Calculated properties

The 119Sn Mössbauer resonance in SnRhAcO6 (space group P-31c, #163) was studied in r2SCAN, where its tin isomer shift referenced to SnO2 or CaSnO3 equals 0.29 mm/s, its Sn quadrupole splitting equals -0.35 mm/s, its principal EFG component Vzz at the Sn site equals 4.26 ×10²¹ V/m² and its quadrupole asymmetry parameter for tin equals 0.00.
The 119Sn Mössbauer resonance in SnK2P2O7 (space group P2_1/c, #14) was studied in r2SCAN, where its tin isomer shift referenced to SnO2 or CaSnO3 equals 3.20 mm/s, its Sn quadrupole splitting equals 1.99 mm/s, its principal EFG component Vzz at the Sn site equals -24.0 ×10²¹ V/m² and its quadrupole asymmetry parameter for tin equals 0.02.